First-principles data

PbHfO3(110) surface (C2/m), 7.5 Å thick
functional: DFT-r2SCAN
electron affinity: 2.2 eV

CsAlSe2(001) surface (C2/c), 11.1 Å thick
functional: MVS
electron affinity: 1.8 eV

AgGaP2Se6 (P-31c), sheet, 2 layers
functional: HSE06+D3
electron affinity: 4.3 eV

Al5P2AsSb2(100) surface (Imm2), 8.2 Å thick
functional: TASK
electron affinity: 3.8 eV

NaO(11-20) surface (P63/mmc), 5.5 Å thick
functional: DFT-PBEsol
electron affinity: 1.5 eV

Cs2SnHg2Te4(100) surface (C2/m), 8.1 Å thick
functional: DFT-r2SCAN
electron affinity: 3.2 eV

FrAuI2Cl(100) surface (I4/mmm), 12.2 Å thick
functional: DFT-PBEsol
electron affinity: 5.1 eV

Sb2SSeTe, sheet
functional: DFT-r2SCAN
remark: doubtful: the cell's symmetry or starting geometry may have kept it from a lower structure
electron affinity: 4.9 eV